crystal & space group & system & theory & remark & result \\
\hline
YSc₂S₃ & P3̄m1, no. 164 & - & DFT-PBEsol & - & density of states N(E) averaged over approximately EF ± 0.2 eV 0.475 states/eV per atom; Hill-averaged shear modulus GH 56.12 GPa; E_Hill 143.4 GPa; C11 178.2 GPa; C12 55.86 GPa; C13 87.34 GPa \\
SrIrGe₂ & R3̄m, no. 166 & - & DFT-PBEsol & - & density of states N(E) averaged over approximately EF ± 0.2 eV 0.590 states/eV per atom; average Fermi velocity 4.142 10⁵ m/s \\
CaZn₂In & Fm3̄m, no. 225 & - & DFT-PBEsol & - & density of states N(E) averaged over approximately EF ± 0.2 eV 0.317 states/eV per atom; Hill-averaged shear modulus GH 25.27 GPa; E_Hill 65.21 GPa; C11 74.92 GPa; C12 40.31 GPa; C44 32.57 GPa \\
Ga₄AlAs₂Bi₃ & Imm2, no. 44 & - & DFT (LDA) & - & density of states N(E) averaged over approximately EF ± 0.2 eV 0.034 states/eV per atom \\
1T-TaSe₂ & P3̄m1, no. 164 & uniaxial strain ∥ [112̄0]: -0.8% & LDA (VWN) & - & density of states N(E) averaged over approximately EF ± 0.2 eV 0.526 states/eV per atom; average Fermi velocity 5.201 10⁵ m/s \\
Ni₂PtPd & P4/mmm, no. 123 & - & r2SCAN+rVV10 & - & density of states N(E) averaged over approximately EF ± 0.2 eV 1.147 states/eV per atom; average Fermi velocity 3.261 10⁵ m/s; spin polarization near the Fermi level -69.39 %; largest on-site spin moment 0.912 μB \\
InSn₂ & Fmmm, no. 69 & - & DFT (r2SCAN) & - & density of states N(E) averaged over approximately EF ± 0.2 eV 0.470 states/eV per atom; average Fermi velocity 12.48 10⁵ m/s \\
CaLaIn₄ & Imm2, no. 44 & uniaxial strain ∥ [100]: -1% & BEEF-vdW & - & density of states N(E) averaged over approximately EF ± 0.2 eV 0.579 states/eV per atom; strain energy per atom 0.530 meV per atom; uniaxial stress (tension positive) -0.595 GPa \\
ScSbFe₂O₆ & R3, no. 146 & lattice parameters set to ScSbNi₂O₆ values & DFT-PBEsol & - & density of states N(E) averaged over approximately EF ± 0.2 eV 0.567 states/eV per atom; spin polarization near the Fermi level -99.97 %; largest on-site spin moment 3.451 μB \\
Zr₃C & Immm, no. 71 & - & DFT (LDA) & - & density of states N(E) averaged over approximately EF ± 0.2 eV 0.884 states/eV per atom; average Fermi velocity 2.892 10⁵ m/s \\
Ti₂AlC MAX phase & - & - & DFT-PBEsol & - & density of states N(E) averaged over approximately EF ± 0.2 eV 0.336 states/eV per atom \\
1T-TiS₂ & - & - & DFT (LDA) & - & density of states N(E) averaged over approximately EF ± 0.2 eV 0.236 states/eV per atom; average Fermi velocity 3.847 10⁵ m/s \\
CdRuNiPb & F4̄3m, no. 216 & - & r2SCAN-L & - & density of states N(E) averaged over approximately EF ± 0.2 eV 0.696 states/eV per atom; average Fermi velocity 3.791 10⁵ m/s \\
W2GeSi3 & Cm & - & PBEsol+SOC & - & density of states N(E) averaged over approximately EF ± 0.2 eV 0.109 states/eV per atom \\
PdCu₂ & C2/m, no. 12 & at 4 gigapascals & DFT (r2SCAN) & - & density of states N(E) averaged over approximately EF ± 0.2 eV 0.306 states/eV per atom \\
HfTiZnIn & P4mm & +2.4% biaxial strain in the (001) plane & DFT (r2SCAN) & - & density of states N(E) averaged over approximately EF ± 0.2 eV 0.892 states/eV per atom; average Fermi velocity 2.608 10⁵ m/s; strain energy per atom 5.883 meV per atom; mean in-plane stress (negative in compression) 1.815 GPa \\
Ga₅N₄ & R3̄m, no. 166 & - & DFT (LDA) & - & density of states N(E) averaged over approximately EF ± 0.2 eV 0.055 states/eV per atom \\
ScSbSe & I4/mmm, no. 139 & - & WC & - & density of states N(E) averaged over approximately EF ± 0.2 eV 0.085 states/eV per atom \\
NiAs-type SnCu & P6₃/mmc, no. 194 & +2.4% isotropic strain within the (101̄0) plane & HSE03 & doubtful: the k-mesh, or the interpolation on it, may be too coarse & density of states N(E) averaged over approximately EF ± 0.2 eV 0.302 states/eV per atom; average Fermi velocity 12.24 10⁵ m/s \\
LaZr₂N₃ & I4/mmm, no. 139 & - & DFT (r2SCAN) & - & density of states N(E) averaged over approximately EF ± 0.2 eV 0.272 states/eV per atom; free-carrier plasma energy averaged over all directions 5.326 eV; intraband plasma energy for polarisation parallel to the basal plane 5.538 eV; intraband plasma frequency ωp (E ∥ c) 4.876 eV; direction-averaged resistivity scaling figure of merit (ρ0λ) 13.36 10⁻¹⁶ Ω m²; bulk resistivity × MFP, basal plane 13.06 10⁻¹⁶ Ω m² \\
Sb₂O₂Te & I4/mmm, no. 139 & - & DFT (LDA) & - & density of states N(E) averaged over approximately EF ± 0.2 eV 0.107 states/eV per atom \\
CuCo₅ & P6̄2m, no. 189 & - & hybrid DFT (HSE06) & - & density of states N(E) averaged over approximately EF ± 0.2 eV 0.320 states/eV per atom; spin polarization near the Fermi level -27.03 %; largest on-site spin moment 2.110 μB \\
CdTlSbTe & R3m & - & DFT (LDA) & - & density of states N(E) averaged over approximately EF ± 0.2 eV 0.037 states/eV per atom \\
ZrNbS₃Te & P3m1, no. 156 & - & DFT (LDA) & - & density of states N(E) averaged over approximately EF ± 0.2 eV 0.620 states/eV per atom \\